Simulation summary

monoclinic CaMg3Ga2 [C2/m] / r²SCAN / electrons per atom (filled shells, Ga 4s) 1.5 / band centre from the Fermi level (filled shells, Ga 4s) -6.19 eV / electrons per atom (filled shells, Ga 4p) 3.5 / band centre from the Fermi level (filled shells, Ga 4p) -1.89 eV
tetragonal BaNiZnGa2 [P4/mmm] / r²SCAN / electrons per atom (filled shells, Ba 5p) 5.9 / band centre from the Fermi level (filled shells, Ba 5p) -13.68 eV / electrons per atom (filled shells, Ni 3d) 8.9 / band centre from the Fermi level (filled shells, Ni 3d) -2.67 eV / electrons per atom (filled shells, Zn 3d) 10 / band centre from the Fermi level (filled shells, Zn 3d) -7.51 eV
triclinic C30H30HgN4 [P-1] / r2SCAN+rVV10 / electrons per atom (filled shells, C 2p) 2.9 / band centre from the valence band top (filled shells, C 2p) -5.62 eV
rhombohedral SrRuIr2Ga4 [R-3m] / r²SCAN / electrons per atom (filled shells, Ga 4p) 2.2 / band centre from the Fermi level (filled shells, Ga 4p) -3.51 eV
triclinic NpMoO4(OH)2 [P-1] / r2SCAN+U / electrons per atom (filled shells, O 2p) 4.7 / band centre from the valence band top (filled shells, O 2p) -3.30 eV / electrons per atom (filled shells, H 1s) 0.3 / band centre from the valence band top (filled shells, H 1s) -6.61 eV
orthorhombic C12H6F2N2O4Zn [Fdd2] / r2SCAN+rVV10 / electrons per atom (filled shells, Zn 3d) 10 / band centre from the valence band top (filled shells, Zn 3d) -4.19 eV / electrons per atom (filled shells, C 2p) 2.5 / band centre from the valence band top (filled shells, C 2p) -5.41 eV / electrons per atom (filled shells, O 2p) 4.7 / band centre from the valence band top (filled shells, O 2p) -2.79 eV
monoclinic Rb2UBr4Cl2 [C2/m] / r2SCAN+U / electrons per atom (filled shells, Rb 4p) 6.0 / band centre from the valence band top (filled shells, Rb 4p) -10.14 eV / electrons per atom (filled shells, U 6d) 2.2 / electrons per atom (filled shells, U 5f) 2.8 / band centre from the valence band top (filled shells, U 5f) -0.78 eV / electrons per atom (filled shells, Br 4p) 5.4
rhombohedral ScZrPTe [R3m] / r²SCAN / electrons per atom (filled shells, Te 5s) 1.7 / band centre from the Fermi level (filled shells, Te 5s) -12.33 eV / electrons per atom (filled shells, Te 5p) 4.5 / band centre from the Fermi level (filled shells, Te 5p) -3.95 eV
monoclinic La2CoGa2 [C2/m] / r²SCAN / electrons per atom (filled shells, La 5d) 2.3 / band centre from the Fermi level (filled shells, La 5d) -1.85 eV / electrons per atom (filled shells, La 4f) 0.2 / band centre from the Fermi level (filled shells, La 4f) -1.21 eV / electrons per atom (filled shells, Co 3d) 7.7 / band centre from the Fermi level (filled shells, Co 3d) -2.10 eV
Th8In [I4/mmm] / r²SCAN / electrons per atom (filled shells, Th 6d) 2.9 / band centre from the Fermi level (filled shells, Th 6d) -1.48 eV / electrons per atom (filled shells, Th 5f) 0.4 / band centre from the Fermi level (filled shells, Th 5f) -0.83 eV / electrons per atom (filled shells, In 5s) 1.1 / band centre from the Fermi level (filled shells, In 5s) -5.66 eV
trigonal ScHf3Sn2C2 [P3m1] / r²SCAN / electrons per atom (filled shells, Sc 3d) 1.8 / band centre from the Fermi level (filled shells, Sc 3d) -2.30 eV / electrons per atom (filled shells, Hf 5d) 3.0 / electrons per atom (filled shells, Sn 5s) 1.4 / band centre from the Fermi level (filled shells, Sn 5s) -7.65 eV / electrons per atom (filled shells, Sn 5p) 2.8
CaLaNi6Pd2B2 [P6/mmm] / r²SCAN / electrons per atom (filled shells, La 5d) 2.3 / band centre from the Fermi level (filled shells, La 5d) -2.72 eV / electrons per atom (filled shells, La 4f) 0.2 / band centre from the Fermi level (filled shells, La 4f) -2.08 eV / electrons per atom (filled shells, Ni 3d) 8.9 / band centre from the Fermi level (filled shells, Ni 3d) -1.99 eV
Pr3Si2O7Cl3 [P21] / r²SCAN / electrons per atom (filled shells, Cl 3p) 5.4 / band centre from the valence band top (filled shells, Cl 3p) -1.41 eV
Hf4C2PS [P-6m2] / r²SCAN / electrons per atom (filled shells, Hf 5d) 2.9 / band centre from the Fermi level (filled shells, Hf 5d) -3.76 eV / electrons per atom (filled shells, C 2p) 3.4 / band centre from the Fermi level (filled shells, C 2p) -3.54 eV / electrons per atom (filled shells, P 3p) 3.8 / band centre from the Fermi level (filled shells, P 3p) -3.13 eV
orthorhombic SrAuGa2Al [Imm2] / r²SCAN / electrons per atom (filled shells, Al 3p) 2.2 / band centre from the Fermi level (filled shells, Al 3p) -3.46 eV
tetragonal ordered Ag3In0.8Al0.2 [P4/mmm] / r²SCAN / electrons per atom (filled shells, Ag 4d) 9.8 / band centre from the Fermi level (filled shells, Ag 4d) -5.15 eV / electrons per atom (filled shells, In 5s) 1.4 / band centre from the Fermi level (filled shells, In 5s) -5.99 eV / electrons per atom (filled shells, In 5p) 2.6 / band centre from the Fermi level (filled shells, In 5p) -3.38 eV
hexagonal Hf6GeSb2 [P-62m] / r²SCAN / electrons per atom (filled shells, Sb 5s) 1.4 / band centre from the Fermi level (filled shells, Sb 5s) -10.99 eV / electrons per atom (filled shells, Sb 5p) 3.6 / band centre from the Fermi level (filled shells, Sb 5p) -4.38 eV
tetragonal LaY2GaC [P4/mmm] / r²SCAN / electrons per atom (filled shells, Ga 4p) 2.6 / band centre from the Fermi level (filled shells, Ga 4p) -0.95 eV / electrons per atom (filled shells, C 2p) 3.3 / band centre from the Fermi level (filled shells, C 2p) -1.93 eV
BaGa2UCl8 [Pmmm] / r2SCAN+rVV10 / electrons per atom (filled shells, Ba 5p) 6.0 / band centre from the valence band top (filled shells, Ba 5p) -11.92 eV / electrons per atom (filled shells, Ga 4s) 1.9 / band centre from the valence band top (filled shells, Ga 4s) -2.80 eV / electrons per atom (filled shells, Ga 4p) 0.8 / electrons per atom (filled shells, U 6d) 2.0
rhombohedral Ni2ScTaO6 [R3] / r2SCAN+U / electrons per atom (filled shells, O 2p) 5.0 / band centre from the valence band top (filled shells, O 2p) -2.85 eV
monoclinic K2NaUCl6 [P21/c] / r2SCAN+U / electrons per atom (filled shells, K 3p) 6.0 / band centre from the valence band top (filled shells, K 3p) -14.30 eV / electrons per atom (filled shells, U 6d) 1.7 / electrons per atom (filled shells, U 5f) 3.2 / band centre from the valence band top (filled shells, U 5f) -0.09 eV / electrons per atom (filled shells, Cl 3p) 5.6
KEu(CO3)2 [C2/c] / r²SCAN / electrons per atom (filled shells, K 3p) 6.0 / band centre from the valence band top (filled shells, K 3p) -11.58 eV / electrons per atom (filled shells, Eu 5d) 1.1 / band centre from the valence band top (filled shells, Eu 5d) -4.39 eV / electrons per atom (filled shells, Eu 4f) 6.2 / band centre from the valence band top (filled shells, Eu 4f) -1.09 eV
SrCaSn2O6 [Pmn21] / r²SCAN / electrons per atom (filled shells, Sn 5s) 0.6 / band centre from the valence band top (filled shells, Sn 5s) -6.31 eV / electrons per atom (filled shells, Sn 5p) 0.9 / band centre from the valence band top (filled shells, Sn 5p) -3.47 eV / electrons per atom (filled shells, O 2p) 5.2 / band centre from the valence band top (filled shells, O 2p) -1.57 eV
monoclinic CsCePdCl6 [C2] / r2SCAN+U / electrons per atom (filled shells, Cs 5p) 6.0 / band centre from the valence band top (filled shells, Cs 5p) -7.64 eV / electrons per atom (filled shells, Ce 5d) 1.5 / electrons per atom (filled shells, Ce 4f) 1.2 / band centre from the valence band top (filled shells, Ce 4f) -0.17 eV / electrons per atom (filled shells, Pd 4d) 8.8
tetragonal LaAg4Ga8 [I4/mmm] / r²SCAN / electrons per atom (filled shells, La 5d) 2.3 / band centre from the Fermi level (filled shells, La 5d) -2.52 eV / electrons per atom (filled shells, La 4f) 0.2 / band centre from the Fermi level (filled shells, La 4f) -1.53 eV / electrons per atom (filled shells, Ag 4d) 9.7 / band centre from the Fermi level (filled shells, Ag 4d) -5.66 eV
orthorhombic ordered Cu3In0.5Al0.5 [Pmm2] / r²SCAN / electrons per atom (filled shells, Al 3p) 2.8 / band centre from the Fermi level (filled shells, Al 3p) -3.82 eV
monoclinic Mg2Zn3Ga2 [C2/m] / r²SCAN / electrons per atom (filled shells, Zn 3d) 10 / band centre from the Fermi level (filled shells, Zn 3d) -7.78 eV / electrons per atom (filled shells, Ga 4s) 1.5 / band centre from the Fermi level (filled shells, Ga 4s) -6.81 eV / electrons per atom (filled shells, Ga 4p) 3.4 / band centre from the Fermi level (filled shells, Ga 4p) -3.31 eV
tetragonal Sr5InGe2 [I4/mcm] / r²SCAN / electrons per atom (filled shells, Ge 4p) 4.0 / band centre from the Fermi level (filled shells, Ge 4p) -1.35 eV
tetragonal YCoAs2 [P4/nmm] / r²SCAN / electrons per atom (filled shells, Y 4d) 2.2 / electrons per atom (filled shells, Co 3d) 8.0 / band centre from the Fermi level (filled shells, Co 3d) -1.86 eV / electrons per atom (filled shells, As 4s) 1.6 / band centre from the Fermi level (filled shells, As 4s) -11.51 eV / electrons per atom (filled shells, As 4p) 3.6
triclinic Sr3Ca5Mn5Ti3O24 [P1] / r2SCAN+U / electrons per atom (filled shells, Mn 3d) 4.8 / band centre from the valence band top (filled shells, Mn 3d) -4.00 eV / electrons per atom (filled shells, Ti 3d) 1.9 / band centre from the valence band top (filled shells, Ti 3d) -3.21 eV / electrons per atom (filled shells, O 2p) 5.1 / band centre from the valence band top (filled shells, O 2p) -2.22 eV
orthorhombic Mg2InGa6 [Immm] / r²SCAN / electrons per atom (filled shells, Ga 4p) 2.4 / band centre from the Fermi level (filled shells, Ga 4p) -3.40 eV
triclinic tetratitanium heptoxide (Ti4O7) [P1] / r2SCAN+U / electrons per atom (filled shells, Ti 3d) 2.0 / band centre from the valence band top (filled shells, Ti 3d) -4.75 eV / electrons per atom (filled shells, O 2p) 4.9 / band centre from the valence band top (filled shells, O 2p) -5.14 eV